Computed values

compound & symmetry & system & theory & result \\
\hline
Zn15Sn8GeSi8As32 & P-4 & - & r²SCANh & total magnetic moment per atom 0.00 μB per atom \\
SrCaTiO₄ (strontium calcium titanium oxide) & Pbcm, no. 57 & - & hybrid DFT (HSE06) & total magnetic moment per atom 0.00 μB per atom \\
V7Mn6Fe2 & I4/mmm & (110) surface & DFT (r2SCAN) & work function Φ 4.54 eV \\
Cs3BC7 & R-3m & (0001) surface & r²SCAN+rVV10 & surface energy σ 0.12 J/m2 \\
Ba₂Fe₂O₅ (barium iron oxide) & Imma, no. 74 & - & r²SCAN+U & enthalpy of formation -2.34 eV/atom \\
NaCu3Ti4O12 & Cmmm & - & DFT (r2SCAN) & maximum on-site magnetic moment 0.66 μB; magnetization 0.00 T; magnitude of the spin polarisation P at the Fermi energy 0.00 %; E(lowest non-FM order) − E(FM) -10 meV per magnetic atom \\
aphthitalite (K₁.₅Na₀.₅SO₄) & - & - & DFT (r2SCAN) & modulus of elasticity in shear 23 GPa; elastic modulus 58 GPa \\
Cr₃Ru₂CdGe (chromium ruthenium cadmium germanide) & P4/nmm, no. 129 & - & DFT (r2SCAN) & cell volume per atom 14.8 Å³ per atom \\
PtIrO4 & Cmmm & (010) surface & DFT (r2SCAN) & work function Φ 6.68 eV \\
Fe₂Cr₃O₁₂ (iron chromium oxide) & C2/c, no. 15 & - & r²SCAN+U+rVV10 & cell volume per atom 14.7 Å³ per atom \\
Mg₂Ni₄Ir₉Cu₅ intermetallic & R3m, no. 160 & (0001) slab & DFT (r2SCAN) & surface energy σ 1.72 J/m2 \\
La₂ThScNi₄ intermetallic & Pm, no. 6 & - & DFT (r2SCAN) & bulk modulus 79 GPa \\
GaTi₁₇O₃₆ (gallium titanium oxide) & I4̄m2, no. 119 & - & DFT (r2SCAN) & total magnetic moment per atom 0.00 μB per atom \\
cubic double perovskite Ba₂CeIrO₆ & - & - & r²SCAN+U & calculated VBM–CBM gap 0.00 eV \\
Zr₃₂N₄₃ (zirconium nitride) & Cm, no. 8 & - & DFT (r2SCAN) & cell volume per atom 13.3 Å³ per atom \\
Ca₂YRe₂Co₂Si₄ & I4̄m2, no. 119 & - & DFT (r2SCAN) & cell volume per atom 18.1 Å³ per atom \\